First-principles data

YbSi2O2N2 (space group P1); DFT-r2SCAN; volume 12.1 Å³ per atom
Tl3La2UTe6 (space group C2/m); r2SCAN+rVV10 shifted to the HSE06 gap; theoretical onset energy in excess of the band gap E_g 0.03 eV; direct absorption onset at α = 10 μm⁻¹ 3.12 eV; linear absorption coefficient (direct transitions, 589 nm) 3.2 per μm; ideal solar cell efficiency for a 0.5 μm thick absorber with direct absorption only 32.3 %
WNiIr2 (space group I4/mmm); DFT-r2SCAN; L* (CIELAB colour) 79; a* (CIELAB colour) 2; b* -3; chroma (C*_ab) 4
BaCr2P2 (space group I4/mmm); DFT-r2SCAN; magnetic moment per atom 0.00 μ_B/atom